Relaxed structures from a DFT study of interstitial Li at the perfect screw dislocation in InP (F-43m)

They can include metastable forms and reference structures, such as a clean host or a free molecule. Learned potentials proposed many of the starting structures, and made any amorphous part.

The defect in the dipole's cell (In288LiP288, charge +1), relaxed in r2SCAN:
577
Lattice="22.1075 -20.4519 2.0873 21.4886 20.4519 -2.0897 0 0 16.707" pbc="T T T"
In 31.321 10.646 -1.022
P 14.402 9.717 -0.796
P 28.897 9.848 -0.795
In 14.393 7.16 -0.705
P 26.493 6.434 -0.601
P 21.65 9.806 -0.567
In 16.808 10.587 -0.636
In 24.058 10.68 -0.61
P 16.807 13.145 -0.602
In 26.461 14.111 -0.636
P 19.252 6.375 -0.543
In 21.657 7.25 -0.52
P 24.051 13.237 -0.537
In 19.212 14.021 -0.508
In 19.279 3.824 -0.383
P 19.19 16.576 -0.343
In 21.588 17.462 -0.323
In 42.377 0.42 0.027
P 21.498 20.008 -0.023
In 6.023 0.499 0.106
In 31.339 0.609 0.335
P 26.755 -3.798 0.408
In 14.697 -3.075 0.411
P 5.918 3.038 0.415
In 29.162 -2.923 0.513
In 37.425 3.758 0.452
P 35.016 2.844 0.638
P 12.346 -4.046 0.737
In 8.327 3.848 0.677
P 31.629 -7.205 0.846
In 12.285 -6.564 0.819
P 8.329 6.417 0.781
In 32.556 7.237 0.922
P 10.749 9.781 1.012
P 32.552 9.795 1.031
In 10.746 7.212 1.127
P 9.838 -7.248 1.184
In 34.033 -6.383 1.237
In 13.174 10.581 1.249
P 34 -3.786 1.349
In 30.126 3.978 1.327
P 30.117 6.505 1.256
In 27.693 10.704 1.326
P 13.231 2.889 1.377
P 15.617 6.336 1.419
P 27.696 13.266 1.415
P 11.15 -0.613 1.52
In 18.026 7.201 1.53
In 25.28 7.286 1.493
P 18.021 9.759 1.468
P 25.28 9.842 1.466
In 20.428 10.632 1.523
In 15.586 13.996 1.471
P 4.943 -3.783 1.645
In 36.443 -3.037 1.642
In 7.341 -2.875 1.564
P 27.747 3.024 1.628
In 15.628 3.777 1.582
P 22.875 6.408 1.574
P 20.419 13.189 1.579
In 22.825 14.064 1.571
P 20.495 2.966 1.736
In 22.891 3.854 1.73
P 22.791 16.617 1.748
P 36.266 -0.492 1.996
In 13.459 0.381 2.002
In 27.716 0.471 1.966
P 18.199 -0.467 2.11
P 25.351 -0.418 2.05
In 20.587 0.423 2.061
In 38.707 0.388 2.096
In 2.387 0.457 2.083
P 7.237 -0.354 2.172
P 20.809 -17.485 2.405
In 23.21 -16.598 2.413
P 23.1 -3.837 2.387
In 18.279 -3.016 2.384
In 25.499 -2.954 2.445
P 15.882 -3.894 2.525
P 38.654 2.925 2.507
In 4.719 3.877 2.521
P 23.182 -14.043 2.564
In 18.333 -13.257 2.606
In 25.59 -13.176 2.644
In 20.736 -9.824 2.613
P 20.727 -7.266 2.557
In 23.132 -6.392 2.566
P 15.921 -14.132 2.712
P 18.327 -10.698 2.667
P 25.589 -10.614 2.67
P 28.004 -7.179 2.72
In 15.892 -6.448 2.665
P 30.465 -3.754 2.702
In 11.036 -3.019 2.696
In 27.997 -9.742 2.813
P 9.553 3.125 2.837
In 33.796 3.784 2.843
In 13.487 -9.854 2.886
P 13.489 -7.301 2.922
In 30.425 -6.335 2.9
P 33.786 6.348 2.954
In 9.485 0.589 3.088
In 31.331 10.674 3.157
P 35.288 -7.313 3.301
In 8.627 -6.329 3.318
In 31.268 0.626 3.264
P 11.984 6.347 3.267
P 31.352 3.154 3.403
In 11.988 3.774 3.39
In 28.902 7.303 3.389
P 14.384 9.759 3.384
P 28.907 9.858 3.394
P 8.663 -3.756 3.516
In 32.837 -3.03 3.533
In 14.394 7.195 3.474
In 16.799 10.603 3.54
In 26.46 14.1 3.534
P 19.244 6.357 3.635
P 26.498 6.439 3.574
P 21.647 9.795 3.609
In 24.055 10.669 3.568
P 16.792 13.163 3.574
P 24.051 13.225 3.637
P 37.685 -3.899 3.703
P 16.854 2.918 3.718
In 26.516 3.886 3.704
In 21.649 7.238 3.655
In 19.201 14.032 3.672
In 40.085 -3.019 3.841
In 3.704 -2.949 3.78
P 24.12 3.005 3.828
In 19.26 3.8 3.797
P 19.168 16.588 3.84
In 21.571 17.472 3.861
P 40.004 -0.47 4.118
P 29.019 -0.365 4.052
In 16.894 0.382 4.136
In 24.19 0.461 4.132
P 14.457 -0.487 4.248
P 3.534 -0.415 4.164
P 21.815 -0.442 4.155
In 35.274 0.393 4.235
In 42.396 0.421 4.166
In 5.907 0.456 4.248
P 21.463 20.018 4.168
P 24.426 -17.45 4.481
In 19.577 -16.647 4.516
P 19.497 -3.873 4.479
In 21.893 -2.988 4.456
In 19.519 -6.427 4.643
P 26.738 -3.787 4.578
In 14.631 -3.032 4.586
P 5.943 3.018 4.594
In 37.438 3.784 4.648
P 19.553 -14.09 4.678
P 26.802 -14.02 4.738
In 21.962 -13.212 4.658
P 21.955 -10.653 4.704
In 24.364 -9.782 4.745
P 17.116 -7.301 4.737
P 24.358 -7.221 4.673
In 29.136 -2.893 4.657
P 32.969 -0.622 4.721
In 14.716 -13.277 4.837
In 17.121 -9.856 4.77
In 26.766 -6.349 4.774
In 29.21 -13.172 4.924
P 14.715 -10.725 4.929
P 29.208 -10.615 4.916
P 12.192 -3.776 4.887
P 35.036 2.896 4.852
In 8.326 3.963 4.899
P 31.636 -7.251 5.03
In 12.23 -6.369 4.988
P 8.316 6.496 4.972
In 31.629 -9.813 5.148
In 32.548 7.221 5.091
P 10.753 9.788 5.193
P 32.548 9.783 5.2
In 10.755 7.224 5.304
P 9.832 -7.213 5.367
In 34.084 -6.573 5.402
P 30.127 6.433 5.446
P 34.149 -4.052 5.488
In 13.174 10.589 5.466
In 27.68 10.706 5.502
P 13.212 2.828 5.588
In 30.116 3.876 5.561
P 15.609 6.313 5.589
P 18.019 9.754 5.636
P 25.275 9.831 5.644
P 27.677 13.259 5.597
In 7.365 -2.922 5.715
P 22.871 6.405 5.749
In 18.018 7.193 5.703
In 25.277 7.274 5.67
In 20.428 10.631 5.695
P 20.424 13.189 5.748
In 15.584 13.988 5.667
In 22.832 14.069 5.742
P 4.953 -3.799 5.814
In 36.502 -3.078 5.815
P 27.715 3.042 5.812
In 15.613 3.748 5.767
P 20.499 2.965 5.908
In 22.897 3.852 5.899
P 22.806 16.625 5.914
In 9.46 0.551 6.04
In 27.802 0.506 6.118
P 18.2 -0.479 6.205
P 36.574 -0.537 6.187
P 25.414 -0.399 6.238
In 20.582 0.419 6.194
P 7.121 -0.415 6.299
In 38.908 0.403 6.275
In 2.37 0.455 6.297
In 13.353 0.345 6.434
In 18.263 -3.023 6.539
P 20.806 -17.488 6.576
In 23.207 -16.605 6.583
P 23.111 -3.829 6.574
In 25.509 -2.939 6.625
P 23.183 -14.05 6.738
P 20.732 -7.259 6.741
In 23.137 -6.386 6.746
P 15.869 -3.909 6.655
P 38.689 2.928 6.68
In 4.714 3.875 6.672
In 18.34 -13.245 6.786
In 25.59 -13.178 6.821
P 25.582 -10.621 6.845
In 20.74 -9.817 6.794
In 15.888 -6.462 6.823
P 30.413 -3.803 6.836
P 15.93 -14.112 6.904
P 18.332 -10.688 6.852
P 27.987 -7.208 6.888
In 13.481 -9.862 7.021
In 27.994 -9.77 6.983
P 13.476 -7.306 7.017
P 32.961 -0.625 6.974
P 9.542 2.987 6.968
In 33.749 3.787 7.037
In 30.401 -6.366 7.061
In 11.041 -3.127 7.129
P 33.769 6.351 7.136
In 31.321 10.647 7.333
In 32.839 -3.143 7.45
P 11.969 6.34 7.441
In 8.605 -6.35 7.51
In 11.939 3.773 7.543
In 28.892 7.305 7.539
P 35.278 -7.305 7.556
P 11.15 -0.612 7.61
P 31.345 3.004 7.615
In 14.393 7.16 7.648
P 14.401 9.717 7.557
P 28.896 9.853 7.562
P 8.613 -3.792 7.73
In 16.807 10.588 7.718
In 24.059 10.679 7.742
In 26.462 14.111 7.718
P 19.252 6.375 7.81
P 26.493 6.431 7.754
In 21.658 7.248 7.832
P 21.65 9.805 7.785
P 16.807 13.145 7.751
P 24.052 13.236 7.816
In 19.211 14.021 7.846
P 37.67 -3.909 7.925
In 3.721 -2.936 7.947
P 16.886 2.933 7.898
In 26.506 3.877 7.91
In 40.068 -3.024 8.039
P 24.107 3.003 8.009
In 19.28 3.823 7.969
P 19.189 16.575 8.011
In 21.587 17.462 8.031
In 35.167 0.35 8.149
P 3.622 -0.397 8.34
P 21.776 -0.435 8.326
P 28.914 -0.421 8.279
In 17.1 0.405 8.304
In 24.167 0.457 8.286
P 21.497 20.008 8.333
P 14.77 -0.533 8.398
P 39.993 -0.481 8.378
In 42.377 0.419 8.383
In 6.023 0.498 8.461
In 31.244 0.561 8.481
In 21.866 -2.983 8.622
P 24.418 -17.448 8.66
In 19.597 -16.631 8.696
P 19.469 -3.866 8.65
In 21.97 -13.21 8.833
In 19.503 -6.423 8.818
P 26.744 -3.807 8.755
In 14.698 -3.074 8.764
In 29.154 -2.935 8.839
P 5.918 3.037 8.769
In 37.417 3.751 8.804
P 19.563 -14.081 8.854
P 26.805 -14.019 8.915
P 21.959 -10.654 8.88
In 17.105 -9.85 8.949
In 24.366 -9.786 8.923
P 17.096 -7.291 8.916
P 24.357 -7.228 8.851
In 26.764 -6.364 8.947
In 14.699 -13.257 9.018
P 35.013 2.828 8.989
In 8.326 3.848 9.032
In 29.207 -13.151 9.134
P 14.688 -10.694 9.106
P 29.214 -10.595 9.105
P 12.347 -4.046 9.091
P 8.329 6.416 9.136
P 31.635 -7.226 9.201
In 12.285 -6.563 9.172
In 31.641 -9.796 9.33
In 32.555 7.234 9.276
P 10.75 9.778 9.371
P 32.552 9.794 9.385
P 9.838 -7.247 9.538
In 10.747 7.21 9.484
In 34.031 -6.383 9.587
P 30.117 6.501 9.611
In 13.175 10.58 9.602
P 33.993 -3.786 9.689
P 13.231 2.89 9.731
In 30.129 3.973 9.691
In 27.693 10.705 9.683
P 15.617 6.336 9.773
In 25.279 7.287 9.845
P 18.021 9.759 9.821
P 25.279 9.843 9.819
P 27.697 13.266 9.77
In 15.586 13.997 9.824
In 7.342 -2.875 9.918
P 11.15 -0.613 9.873
In 15.628 3.777 9.934
P 22.875 6.407 9.927
In 18.026 7.201 9.882
In 20.429 10.632 9.875
P 20.419 13.188 9.932
In 22.825 14.064 9.923
P 4.944 -3.783 9.999
In 36.434 -3.036 9.994
P 27.746 3.027 9.993
P 20.494 2.966 10.089
In 22.89 3.853 10.081
P 22.792 16.616 10.101
P 36.251 -0.49 10.338
In 27.708 0.473 10.325
P 25.345 -0.416 10.423
In 13.459 0.382 10.354
In 20.587 0.422 10.41
In 38.695 0.385 10.447
In 2.386 0.457 10.438
P 18.199 -0.468 10.462
P 7.237 -0.354 10.526
P 23.082 -3.842 10.736
In 18.279 -3.017 10.737
P 20.808 -17.486 10.76
In 23.21 -16.599 10.766
In 25.472 -2.957 10.775
P 23.181 -14.045 10.918
P 20.721 -7.27 10.91
In 23.125 -6.397 10.916
P 15.882 -3.894 10.878
P 38.649 2.923 10.859
In 4.72 3.877 10.875
In 18.33 -13.261 10.959
In 25.589 -13.179 10.997
P 18.324 -10.702 11.021
P 25.587 -10.618 11.024
In 20.732 -9.828 10.966
In 15.892 -6.449 11.018
P 30.468 -3.774 11.028
P 15.918 -14.138 11.065
P 28 -7.186 11.069
In 11.037 -3.018 11.05
In 13.487 -9.855 11.24
In 27.995 -9.749 11.164
In 30.423 -6.354 11.244
P 9.553 3.125 11.192
In 33.786 3.774 11.185
P 13.488 -7.302 11.276
P 33.782 6.34 11.307
In 9.485 0.589 11.442
In 31.304 0.58 11.429
In 31.33 10.672 11.511
P 11.984 6.347 11.623
P 35.289 -7.313 11.652
In 8.627 -6.329 11.672
P 31.351 3.108 11.746
In 11.989 3.774 11.744
In 28.905 7.297 11.745
P 14.384 9.759 11.738
P 28.908 9.853 11.749
In 14.395 7.194 11.828
P 8.664 -3.756 11.87
In 32.837 -3.041 11.876
P 26.495 6.446 11.929
In 16.8 10.603 11.894
In 24.055 10.67 11.921
P 16.792 13.163 11.927
In 26.46 14.1 11.888
P 19.243 6.357 11.988
In 21.648 7.238 12.007
P 21.647 9.795 11.962
P 24.051 13.226 11.99
In 19.202 14.032 12.024
P 37.682 -3.897 12.054
In 3.704 -2.949 12.133
P 16.853 2.918 12.071
In 19.259 3.8 12.15
In 26.507 3.896 12.056
In 40.083 -3.018 12.194
P 24.114 3.008 12.184
P 19.169 16.588 12.192
In 21.572 17.472 12.214
P 29.045 -0.382 12.445
P 39.995 -0.469 12.471
P 3.535 -0.415 12.518
P 21.803 -0.445 12.511
In 16.893 0.381 12.487
In 42.39 0.421 12.52
In 24.17 0.465 12.488
P 21.462 20.018 12.52
P 14.456 -0.488 12.601
In 35.266 0.396 12.579
In 5.908 0.456 12.601
P 24.426 -17.45 12.836
P 19.494 -3.875 12.834
In 21.888 -2.99 12.812
In 19.573 -16.65 12.869
P 26.672 -3.818 12.922
In 14.632 -3.033 12.94
In 29.048 -2.964 12.918
P 5.944 3.019 12.948
P 19.55 -14.094 13.032
In 21.959 -13.216 13.012
P 24.344 -7.232 13.026
In 19.516 -6.429 12.997
In 37.432 3.782 13
P 26.802 -14.019 13.092
P 21.949 -10.658 13.057
In 17.118 -9.859 13.124
In 24.359 -9.791 13.098
P 17.114 -7.304 13.091
In 26.752 -6.378 13.123
P 32.942 -0.625 13.064
In 14.712 -13.282 13.19
P 12.192 -3.777 13.241
P 35.028 2.895 13.202
In 29.21 -13.171 13.278
P 14.713 -10.729 13.282
P 29.208 -10.613 13.271
In 12.23 -6.37 13.342
In 8.326 3.964 13.253
P 8.316 6.498 13.326
P 31.639 -7.245 13.382
In 32.545 7.216 13.443
In 31.629 -9.811 13.505
P 10.753 9.792 13.549
P 32.546 9.779 13.553
P 9.832 -7.214 13.72
In 10.754 7.227 13.659
In 34.09 -6.578 13.755
P 34.151 -4.056 13.836
P 30.129 6.411 13.797
In 13.175 10.588 13.82
P 13.213 2.827 13.942
In 30.129 3.846 13.903
P 15.61 6.313 13.943
In 27.68 10.706 13.855
In 25.274 7.278 14.025
P 18.019 9.754 13.99
P 25.274 9.834 13.998
In 20.428 10.631 14.049
P 27.677 13.259 13.951
In 15.586 13.987 14.02
In 7.366 -2.922 14.069
In 15.613 3.748 14.121
P 22.869 6.407 14.103
In 18.018 7.193 14.057
P 20.424 13.19 14.101
In 22.832 14.069 14.095
P 4.953 -3.799 14.168
In 36.504 -3.08 14.169
P 27.711 3.053 14.162
P 20.496 2.965 14.262
In 22.891 3.856 14.254
P 22.807 16.625 14.267
In 9.461 0.551 14.393
Li 30.552 -0.901 14.532
P 36.556 -0.535 14.539
In 20.573 0.419 14.55
In 27.745 0.529 14.475
P 18.193 -0.481 14.559
P 25.389 -0.408 14.597
In 38.898 0.403 14.627
In 2.37 0.456 14.65
P 7.121 -0.415 14.653
In 13.353 0.344 14.787
P 20.805 -17.487 14.929
In 23.206 -16.604 14.936
P 23.106 -3.831 14.931
In 18.263 -3.025 14.895
P 15.869 -3.91 15.01
In 25.503 -2.944 14.996
P 38.687 2.929 15.032
In 4.715 3.877 15.026
P 23.184 -14.048 15.091
In 18.338 -13.247 15.139
In 20.738 -9.819 15.148
P 20.729 -7.261 15.096
In 23.135 -6.389 15.103
In 25.592 -13.175 15.175
P 18.33 -10.69 15.206
P 25.585 -10.616 15.199
P 27.992 -7.195 15.242
In 15.887 -6.464 15.177
P 30.408 -3.753 15.171
P 15.927 -14.115 15.257
In 27.999 -9.762 15.338
P 32.971 -0.616 15.344
P 9.542 2.987 15.321
In 13.479 -9.864 15.375
P 13.475 -7.308 15.371
In 30.407 -6.345 15.403
In 33.745 3.793 15.389
In 11.041 -3.128 15.482
P 33.77 6.355 15.489
In 32.873 -3.151 15.813
P 11.97 6.34 15.794
P 35.28 -7.305 15.912
In 8.605 -6.35 15.863
In 11.94 3.773 15.896
In 28.895 7.299 15.886
P 11.15 -0.612 15.964
P 31.353 2.99 15.973
P 8.613 -3.793 16.084
P 37.674 -3.909 16.277
In 3.721 -2.935 16.3
P 16.885 2.932 16.252
In 26.501 3.884 16.264
In 40.072 -3.023 16.391
P 24.104 3.005 16.361
In 35.202 0.374 16.526
P 28.982 -0.392 16.607
In 24.15 0.46 16.646
P 39.992 -0.479 16.728
P 3.622 -0.397 16.692
P 21.764 -0.437 16.68
In 17.099 0.405 16.66
P 14.769 -0.534 16.752
P 24.418 -17.446 17.013
In 19.596 -16.631 17.048
P 19.472 -3.866 17.007
In 21.87 -2.983 16.985
P 19.564 -14.08 17.207
In 21.971 -13.208 17.186
P 21.961 -10.651 17.234
P 24.363 -7.223 17.206
In 19.504 -6.422 17.173
P 26.806 -14.016 17.269
In 17.106 -9.849 17.303
In 24.369 -9.782 17.277
P 17.097 -7.29 17.27
In 26.771 -6.358 17.306
In 14.7 -13.255 17.37
In 29.208 -13.146 17.487
P 14.689 -10.693 17.46
P 29.214 -10.589 17.459
In 31.639 -9.782 17.681
